LiNbO3-type manganese metastannate, pressure: 2.5 GPa by r2SCAN (remark: doubtful) => density of states within about 0.2 eV of the Fermi level 0.017 states/eV per atom
Zr5Al2C3 [R-3m], +1.5% axial strain in the [11-20] direction by r2SCAN => density of states within about 0.2 eV of the Fermi level 0.276 states/eV per atom, energy relative to the unstrained cell 3.173 meV/atom, uniaxial stress, positive in tension 4.012 GPa
strontium iron niobate [P4/mmm] by r2SCAN => density of states within about 0.2 eV of the Fermi level 0.139 states/eV per atom, spin polarisation near the Fermi level -49.54 %, largest spin moment on one atom 4.017 μB
NbZrN2 [P-6m2] by PW91 => density of states within about 0.2 eV of the Fermi level 0.392 states/eV per atom, mean Fermi velocity 4.159 10⁵ m/s
HfVN2 [P-6m2] by PBE => density of states within about 0.2 eV of the Fermi level 0.451 states/eV per atom, mean Fermi velocity 3.221 10⁵ m/s
RuAg [R-3m] by PBEsol => density of states within about 0.2 eV of the Fermi level 1.288 states/eV per atom, mean Fermi velocity 3.731 10⁵ m/s, largest spin moment on one atom 0.000 μB
GePb3 [P-4m2] by PBE+D3(BJ) => density of states within about 0.2 eV of the Fermi level 0.314 states/eV per atom
La2ScFeO6 [P4/mmm] by SCAN => density of states within about 0.2 eV of the Fermi level 0.119 states/eV per atom, spin polarisation near the Fermi level 35.19 %
NbPI [P-6m2] by r²SCAN+rVV10 => density of states within about 0.2 eV of the Fermi level 0.487 states/eV per atom
B2NAs [P3m1], cell parameters taken from B2NP by r2SCAN => density of states within about 0.2 eV of the Fermi level 0.039 states/eV per atom
MgRuP2 [R3m] by PW91 => density of states within about 0.2 eV of the Fermi level 0.875 states/eV per atom, mean Fermi velocity 3.337 10⁵ m/s
IrMnCoSi [F-43m] by PBEsol (remark: doubtful) => density of states within about 0.2 eV of the Fermi level 0.256 states/eV per atom, spin polarisation near the Fermi level 94.97 %
TaMoN2 [P-6m2] by BLYP => density of states within about 0.2 eV of the Fermi level 0.455 states/eV per atom
TaW3 [Pm-3n], (110) in-plane biaxial strain of +1% by LDA => density of states within about 0.2 eV of the Fermi level 0.674 states/eV per atom, energy relative to the unstrained cell 4.005 meV/atom, mean in-plane stress, positive in tension 3.935 GPa
ZrCoGe2Si2 [R3m], cell parameters taken from TiCoGe2Si2 by r2SCAN => density of states within about 0.2 eV of the Fermi level 0.246 states/eV per atom
columbium carbide [P-6m2] by PW91 => density of states within about 0.2 eV of the Fermi level 0.833 states/eV per atom, mean Fermi velocity 3.581 10⁵ m/s